a single Ir adatom on Si(100)-(2×1), with one OH and one H on each dimer, and every OH on the same side of the row (incl. any reaction with the surface) was studied in rev-vdW-DF2 (remark: the same calculation in r2SCAN+rVV10 missed its lab check; an atom lies within the surface; it reacts with the surface, and a lower structure may well be missing), where its energy released on adsorbing a free atom from vacuum (positive if exothermic) equals 6.17 eV.
an isolated Pd atom on a single WSe2 layer (unreacted with the surface) was studied in rev-vdW-DF2 (remark: the same calculation in r2SCAN+rVV10 missed its lab check), where its energy released on adsorbing a free atom from vacuum (positive if exothermic) equals 1.97 eV.
Within HSE06+D3(BJ)//r2SCAN+rVV10, a single Ir adatom on α-cristobalite SiO2(101) with 4.9 F per nm² (unreacted with the surface) (remark: the same calculation in r2SCAN+rVV10 missed its lab check; an atom lies within the surface; rests on an intact structure that is metastable against reacting with the surface) is found to have an energy released on adsorbing a free atom from vacuum (positive if exothermic) of 0.57 eV.
Within rev-vdW-DF2, a single Mo adatom on bare monoclinic HfO2(-111) (unreacted with the surface) (remark: the same calculation in r2SCAN+rVV10 missed its lab check; rests on an intact structure that is metastable against reacting with the surface) is found to have an energy released on adsorbing a free atom from vacuum (positive if exothermic) of 1.43 eV.